DFT results

Compound & Case & Method & Remark & Initial-state Ga 1s binding-energy shift (relative to its element's mean in the defect-free film) [eV] & Initial-state Ga 1s binding-energy shift (relative to the same atom without the defect) [eV] \\
\hline
a-InGaZnO (In:Ga:Zn = 1:2:1) & Ga atom (bonded to 5 O; 3.92 Å from the defect) at an O vacancy holding one H (charge +1; as H on metal; the missing O was bonded to 1 In and 2 Ga; nearest metals Ga at 1.9 Å, In at 2.1 Å, Ga at 2.4 Å, Zn at 2.8 Å and In at 3.6 Å) & DFT-r2SCAN & not checked against measurements; a learned potential made the glass; without the cell's charged background, about 0.2 eV higher per unit of positive charge; with the core hole its sign may differ & 0.09 & -0.01 \\
a-In-Ga-O (cation ratio In:Ga = 1:2) & Ga atom (bonded to 4 O; to 5 O without the defect; 2.53 Å from the defect) at an O vacancy holding two H (charge +2; as one H on metal and a hydroxyl; the missing O was bonded to 1 In and 2 Ga; nearest metals Ga at 1.9 Å, In at 2.2 Å, Ga at 2.5 Å, Ga at 2.8 Å and Ga at 3.6 Å) & DFT-r2SCAN & not checked against measurements; a learned potential made the glass; without the cell's charged background, about 0.2 eV higher per unit of positive charge; with the core hole its sign may differ & 0.37 & 0.51 \\
amorphous Ga$_2$O$_3$ & Ga atom (bonded to 5 O; 3.79 Å from the defect) at an O vacancy holding one H (charge +1; as H on metal; the missing O was bonded to 3 Ga; nearest metals Ga at 1.8 Å, Ga at 2.2 Å, Ga at 2.3 Å, Ga at 3.1 Å and Ga at 3.6 Å) & DFT-r2SCAN & not checked against measurements; a learned potential made the glass; without the cell's charged background, about 0.2 eV higher per unit of positive charge; with the core hole its sign may differ & -0.01 & 0.03 \\
amorphous In-Ga-Zn oxide (In:Ga:Zn = 2:1:3) & Ga atom (bonded to 4 O; 3.99 Å from the defect) at interstitial H (charge -1; as a hydroxyl; nearest metals Zn at 2.5 Å, Zn at 2.5 Å, In at 2.7 Å, Ga at 2.7 Å and Zn at 3.2 Å) & DFT-r2SCAN & not checked against measurements; a learned potential made the glass; it may ionize in a larger cell; metals trap two of the electrons, and in HSE06 such forms are almost never as stable as charge +1; without the cell's charged background, about 0.2 eV higher per unit of positive charge; with the core hole its sign may differ & 0.17 & 0.14 \\
amorphous In-Ga oxide (In:Ga = 1:1) & Ga atom (bonded to 4 O; 3.64 Å from the defect) at an O vacancy holding one H (charge +1; as H on metal; the missing O was bonded to 1 In and 2 Ga; nearest metals Ga at 1.9 Å, In at 2.2 Å, Ga at 2.4 Å, Ga at 2.9 Å and Ga at 3.5 Å) & DFT-r2SCAN & not checked against measurements; a learned potential made the glass; without the cell's charged background, about 0.2 eV higher per unit of positive charge; with the core hole its sign may differ & -0.43 & 0.06 \\
amorphous In-Ga-Zn oxide (In:Ga:Zn = 1:4:1) & Ga atom (bonded to 4 O; 3.41 Å from the defect) at interstitial H (charge +1; as a hydroxyl; nearest metals Ga at 2.4 Å, Ga at 2.4 Å, Ga at 2.8 Å, Zn at 3.0 Å and Ga at 3.1 Å) & DFT-r2SCAN & not checked against measurements; a learned potential made the glass; without the cell's charged background, about 0.2 eV higher per unit of positive charge; with the core hole its sign may differ & 0.11 & 0.05 \\
amorphous In-Ga oxide (In:Ga = 2:1) & Ga atom (bonded to 4 O; 2.82 Å from the defect) at interstitial H (charge -1; as a hydroxyl; nearest metals In at 2.5 Å, In at 2.6 Å, In at 2.7 Å, Ga at 2.8 Å and Ga at 3.1 Å) & DFT-r2SCAN & not checked against measurements; a learned potential made the glass; metals trap two of the electrons, and in HSE06 such forms are almost never as stable as charge +1; includes a lasting rearrangement of the glass; without the cell's charged background, about 0.2 eV higher per unit of positive charge; with the core hole its sign may differ & 0.26 & 0.01 \\
a-InGaZnO (In:Ga:Zn = 2:1:1) & Ga atom (bonded to 4 O; 3.38 Å from the defect) at interstitial H (charge -1; as a hydroxyl; nearest metals Zn at 2.6 Å, Ga at 2.7 Å, In at 2.7 Å, In at 2.7 Å and Zn at 3.1 Å) & DFT-r2SCAN & not checked against measurements; a learned potential made the glass; it may ionize in a larger cell; metals trap two of the electrons, and in HSE06 such forms are almost never as stable as charge +1; without the cell's charged background, about 0.2 eV higher per unit of positive charge; with the core hole its sign may differ & -0.33 & 0.13 \\